We ran DFT-HSE06 on MgCd<sub>4</sub>Se<sub>5</sub> (space group I-4, no. 82) and found that its ε<sub>inf</sub> is 5.60, its n is 2.37, its refractive index anisotropy (Δn) is 0.001, its electronic zero-frequency reflectivity R(0) is 0.165 and its electronic dipole polarizability is 40.3 Å³ per formula unit.